DFT-PBE run on BaSrTiRuO6 (P4mm), -2.25% biaxial strain in the (110) plane, other dimensions held finished: density of electronic states g(E) within roughly 0.2 eV on either side of the Fermi level = 0.368 states/eV per atom, mean biaxial stress (tension positive) = -10.01 GPa
DFT-PBEsol run on Zn3Ge2 (P4/mbm) finished: density of electronic states g(E) within roughly 0.2 eV on either side of the Fermi level = 0.364 states/eV per atom
DFT-PBE run on Si3C2Ge (I-4m2) finished: density of electronic states g(E) within roughly 0.2 eV on either side of the Fermi level = 0.196 states/eV per atom
DFT-r2SCAN run on CuAgIn5Sn (P4mm), at 1.5 GPa (remark: doubtful) finished: density of electronic states g(E) within roughly 0.2 eV on either side of the Fermi level = 0.327 states/eV per atom